Computed values

crystal & symmetry & theory & L* & a* (CIELAB colour) & CIE 1976 b* coordinate & chroma in the CIE L*a*b* colour space \\
\hline
intermetallic BaAg$_{6}$In$_{6}$ & Immm, #71 & r²SCAN & 89 & 0.00 & 3 & 3 \\
Dy5Au2Bi & I4/mcm & r²SCAN & 73 & 2 & 8 & 8 \\